Computed values

Crystal & Case & Functional & Remark & Result \\
\hline
one O atom on free-standing graphene with a four-atom hole (one C and its three neighbours) whose 6 rim atoms each carry one H & - & transition-state theory on RPBE-D3(0) on r2SCAN+rVV10 geometries & not checked against measurements; only between two bound sites, not for getting free; rough, by a factor of ten or more; no tunnelling & common logarithm of the rate per second of passage over the barrier through the sheet, from where it lands, at 25 °C -31.8; common logarithm of the rate per second of passage over the barrier through the sheet, from where it lands, at 400 °C -6.6 \\
one H atom on free-standing monolayer 1H-WSe₂ lacking two Se atoms, one from each face and as near each other as possible & - & transition-state theory on HSE06-D3(BJ) on r2SCAN+rVV10 geometries & not checked against measurements; only between two bound sites, not for getting free; rough, by a factor of ten or more; no tunnelling & common logarithm of the rate per second of passage over the barrier through the sheet, from where it lands, at 25 °C 3.6; common logarithm of the rate per second of passage over the barrier through the sheet, from where it lands, at 400 °C 8.9 \\
one Br atom on free-standing monolayer 1H-WSe₂ lacking two Se atoms, one from each face and as near each other as possible & - & transition-state theory on RPBE-D3(0) on r2SCAN+rVV10 geometries & not checked against measurements; bonds of the sheet break open; new bonds form within the sheet; an electronic state is unsure; the atom probably desorbs more easily than it passes; rough, by a factor of ten or more; no tunnelling & common logarithm of the rate per second of passage over the barrier through the sheet, from where it lands, at 25 °C -43.5; common logarithm of the rate per second of passage over the barrier through the sheet, from where it lands, at 400 °C -12.3 \\
one Cl atom on free-standing graphene with a divacancy whose 4 rim atoms are replaced by N & - & transition-state theory on RPBE-D3(0) on r2SCAN+rVV10 geometries & not checked against measurements; a lower site may be missing; the atom probably desorbs more easily than it passes; rough, by a factor of ten or more; no tunnelling & common logarithm of the rate per second of passage over the barrier through the sheet, from where it lands, at 25 °C -42.0; common logarithm of the rate per second of passage over the barrier through the sheet, from where it lands, at 400 °C -12.3 \\
one H atom on free-standing monolayer h-BN with a single B vacancy whose 3 rim atoms are replaced by O & - & transition-state theory on RPBE-D3(0) on r2SCAN+rVV10 geometries & not checked against measurements; the atom probably desorbs more easily than it passes; rough, by a factor of ten or more; no tunnelling & common logarithm of the rate per second of passage over the barrier through the sheet, from where it lands, at 25 °C -9.1; common logarithm of the rate per second of passage over the barrier through the sheet, from where it lands, at 400 °C 2.1 \\
one He atom on a suspended, one-atom-thick h-BN sheet with a divacancy & - & transition-state theory on rev-vdW-DF2 on r2SCAN+rVV10 geometries & not checked against measurements; rough, by a factor of ten or more; no tunnelling & common logarithm of the passage rate in s⁻¹ through one opening from gas at 1 bar and 25 °C -29.4; common logarithm of the passage rate in s⁻¹ through one opening from gas at 1 bar and 400 °C -9.2 \\
one F atom on free-standing monolayer 1H-WSe2 with one Se vacancy in the upper face & - & transition-state theory on HSE06-D3(BJ) on r2SCAN+rVV10 geometries & not checked against measurements; bonds of the sheet break open; the atom probably desorbs more easily than it passes; rough, by a factor of ten or more; no tunnelling & log10 of the penetration rate constant in s⁻¹ from the landing site when arriving from above, 25 °C -76.5; log10 of the penetration rate constant in s⁻¹ from the landing site when arriving from above, 400 °C -26.8 \\
single NO molecule on free-standing monolayer hexagonal BN with a ten-atom hole made of two fused rings, each of the 8 atoms at its rim capped by one H & faces of the relaxed defect differ, and one is labelled the upper face & transition-state theory on RPBE-D3(0) on r2SCAN+rVV10 geometries & not checked against measurements; rough, by a factor of ten or more; no tunnelling & common logarithm of the passage rate in s⁻¹ through one opening from gas at 1 bar and 25 °C 6.7; common logarithm of the passage rate in s⁻¹ through one opening from gas at 1 bar and 400 °C 6.5 \\
single Se atom on free-standing nanoporous graphene (one hexagon of six C atoms removed, 6 pore-edge atoms substituted by O) & - & transition-state theory on RPBE-D3(0) on r2SCAN+rVV10 geometries & not checked against measurements; the atom probably desorbs more easily than it passes; assumes that the spin changes freely; rough, by a factor of ten or more; no tunnelling & common logarithm of the rate per second of passage over the barrier through the sheet, from where it lands, at 25 °C -12.6; common logarithm of the rate per second of passage over the barrier through the sheet, from where it lands, at 400 °C 1.6 \\
one H atom on free-standing monolayer 1H-MoS2 with one S vacancy in the upper face & - & transition-state theory on rev-vdW-DF2 on r2SCAN+rVV10 geometries & not checked against measurements; rough, by a factor of ten or more; no tunnelling & log10 of the penetration rate constant in s⁻¹ from the landing site when arriving from above, 25 °C -21.8; log10 of the penetration rate constant in s⁻¹ from the landing site when arriving from above, 400 °C -2.4 \\
one Ar atom on free-standing monolayer 1H-MoS2 with a vacancy of one Mo and three of its S neighbours (cut from the upper face) & - & transition-state theory on HSE06-D3(BJ) on r2SCAN+rVV10 geometries & not checked against measurements; the defect has reconstructed, with an atom moved to another site; rough, by a factor of ten or more; no tunnelling & common logarithm of the passage rate in s⁻¹ through one opening from gas at 1 bar and 25 °C -58.2; common logarithm of the passage rate in s⁻¹ through one opening from gas at 1 bar and 400 °C -22.4 \\
one O atom on free-standing monolayer 1H-MoS₂ lacking two S atoms, one from each face and as near each other as possible & - & transition-state theory on RPBE-D3(0) on r2SCAN+rVV10 geometries & not checked against measurements; bonds of the sheet break open; only between two bound sites, not for getting free; assumes that the spin changes freely; leaving the opening costs more; rough, by a factor of ten or more; no tunnelling & common logarithm of the rate per second of passage over the barrier through the sheet, from where it lands, at 25 °C -10.0; common logarithm of the rate per second of passage over the barrier through the sheet, from where it lands, at 400 °C 2.9 \\